First-principles data

formula, space group, case, theory, remark, result, experimental value
wurtzite magnesium monoxide, -, P = 1.5 GPa, DFT (PBEsol), -, reciprocal of the direction-averaged inverse hole effective mass 0.842 m0, -
rutile TiO2, P42/mnm, -2.4% uniaxial strain along [001], r2SCAN meta-GGA, -, reciprocal of the direction-averaged inverse hole effective mass 4.486 m0; strain energy 8.038 meV/atom; σ_uniaxial (tensile > 0) -10.47 GPa, "unstrained TiO2 (anatase, I41/amd): hole mass 0.8 m_e"
lithium tellurite (Li₂TeO₃), "C2/c, #15", ε_biax = -3.6% in the (001) plane, PBE+D3(BJ), -, reciprocal of the direction-averaged inverse hole effective mass 3.917 m0; strain energy 10.76 meV/atom; mean in-plane normal stress in the tension-positive convention -3.557 GPa, -
PbSi₂N₄, "P2₁/m, #11", -, DFT (PBEsol), doubtful, reciprocal of the direction-averaged inverse hole effective mass 1.551 m0, -
marcasite-type iron diphosphide, -, -, r2SCAN meta-GGA, -, reciprocal of the direction-averaged inverse hole effective mass 1.679 m0, -
MgZnSSe, "P3m1, #156", ε_biax = +1.2% in the (0001) plane, DFT (PBE), -, reciprocal of the direction-averaged inverse hole effective mass 0.365 m0; strain energy 2.333 meV/atom; mean in-plane normal stress in the tension-positive convention 1.167 GPa, -
ScGa₂AlN₄, "Pm, #6", uniaxially strained by +1% along [010], revPBE, doubtful, reciprocal of the direction-averaged inverse hole effective mass 4.629 m0, -
silicon(IV) oxide (SiO₂), "C2/c, #15", -, GLLB-SC, doubtful, reciprocal of the direction-averaged inverse hole effective mass 2.910 m0, -
rock-salt CaO, Fm-3m, -, DFT-LDA, -, reciprocal of the direction-averaged inverse hole effective mass 0.828 m0, -
CdF2, -, "sheet, +3.2% uniaxial strain along a shortest lattice vector, other dimensions held", r2SCAN meta-GGA, doubtful, reciprocal of the direction-averaged inverse hole effective mass 2.200 m0, -
Ca₂BiTaO₆, "Pmm2, #25", -, DFT (PBE), -, reciprocal of the direction-averaged inverse hole effective mass 1.160 m0, -
ScGaN₂, "P3m1, #156", ε_biax = +3% in the (11-20) plane, SCAN, doubtful, reciprocal of the direction-averaged inverse hole effective mass 0.940 m0, -
AgZn2GaO4, P2/m, at 4 GPa, DFT (PBEsol), -, reciprocal of the direction-averaged inverse hole effective mass 0.578 m0, -
Mg₅SnO₆, "Cm, #8", -, DFT (PBEsol), doubtful, reciprocal of the direction-averaged inverse hole effective mass 3.968 m0, -
Ge₄SSe₃, "P4/mmm, #123", -, vdW-DF, -, reciprocal of the direction-averaged inverse hole effective mass 0.085 m0, -
ScInAl₂N₄, "I-4, #82", -, LAK, -, reciprocal of the direction-averaged inverse hole effective mass 1.626 m0, -